| crystal | case | theory | remark | isotropic part of the nitrogen-14 hyperfine tensor [MHz] | axial part b of the ¹⁴N hyperfine interaction (A∥ = a_iso + 2b) [MHz] | ¹⁴N nuclear quadrupole coupling constant [MHz] | net unpaired spin inside the atomic Voronoi polyhedron [electrons] |
|---|---|---|---|---|---|---|---|
| 2H-AlN | Ga_Al–O_N pair, charge 0, spin 1/2, about Cs symmetry, nucleus: N with 4 Al at 1.89 to 1.90 Å, 3.6 Å from the atom with the most spin, mean of 2 alike | PBEsol on HSE06 geometries | this charge is never the stable one | 7.74 | 0.41 | 0.26 | 0.013 |